Simulation summary

Task: estimate the optB88-vdW//rev-vdW-DF2 result for *SiH4 → *SiH3 + *H on N(CH3)2*-precovered Mo(110), 4.5 N(CH3)2* nm⁻² (in-plane cell area 1.12 nm²) (remark: the same calculation in rev-vdW-DF2 missed its lab check on clean surfaces' barriers; the layer rearranges into a higher form than its reference, and a lower one may exist).
Answer: activation energy of the reverse reaction from the separately adsorbed products 1.34 eV and transition-state level on the energy profile, with the gas-phase reactant as zero -0.71 eV